{"formula": "AlInSc₂O₆", "sg": "No. 146", "xc": "PBEsol", "remark": "doubtful: it includes the strain energy of another functional's geometry", "ΔHf [eV/atom]": -2.93}
{"formula": "Sr2ZrTiO6", "sg": "I4/m", "xc": "PBE", "ΔHf [eV/atom]": -3.21}
{"formula": "Sn₂Ge₅Si", "sg": "No. 156", "xc": "r²SCAN", "ΔHf [eV/atom]": 0.10}
{"formula": "TiHfPb₂O₆", "sg": "No. 25", "xc": "PBE", "ΔHf [eV/atom]": -2.46}
{"formula": "TiNb₂N₃", "sg": "No. 139", "xc": "PBE", "remark": "doubtful: it includes the strain energy of another functional's geometry", "ΔHf [eV/atom]": -1.24}
{"formula": "Sn₂Ge₂SeTe₃", "sg": "No. 8", "xc": "PBE", "ΔHf [eV/atom]": -0.21}
{"formula": "ZrSnS2Se2", "case": "sheet", "xc": "r²SCAN", "ΔHf [eV/atom]": -1.01}
{"formula": "BiNi₃Mn₃P₂", "sg": "No. 174", "xc": "PBEsol", "remark": "doubtful: it includes the strain energy of another functional's geometry", "ΔHf [eV/atom]": -0.25}
{"formula": "Mg2SSe", "sg": "P-4m2", "xc": "PBEsol", "remark": "doubtful: it includes the strain energy of another functional's geometry", "ΔHf [eV/atom]": -1.31}
{"formula": "Zn₂AuV", "sg": "No. 123", "xc": "PET-OMat-S (machine-learned potential)", "ΔHf [eV/atom]": -0.07}
{"formula": "HfTa3O8", "sg": "Cmmm", "xc": "PBE", "remark": "doubtful: it includes the strain energy of another functional's geometry", "ΔHf [eV/atom]": -2.70}
{"formula": "rock-salt HgO", "experimental value": "HgO (montroydite, Pnma): formation enthalpy -21.7 kcal/mol (red form)", "xc": "PBE+D3(BJ)", "ΔHf [eV/atom]": -0.19}
{"formula": "AlGa₂N₃", "sg": "No. 156", "case": "ordered P3m1 structure with 17% unlike-atom pairs", "xc": "SCAN", "remark": "doubtful: it includes the strain energy of another functional's geometry", "ΔHf [eV/atom]": -0.91}
{"formula": "Sn₆Cu₂Ag₃Co", "sg": "No. 164", "xc": "MACE-MPA-0 (machine-learned potential)", "ΔHf [eV/atom]": 0.03}
{"formula": "ZnPbSe₂", "sg": "No. 160", "xc": "rev-vdW-DF2", "ΔHf [eV/atom]": -0.51}
{"formula": "W2SSe2Te", "sg": "Cm", "xc": "r²SCAN+D3(BJ)", "ΔHf [eV/atom]": -0.55}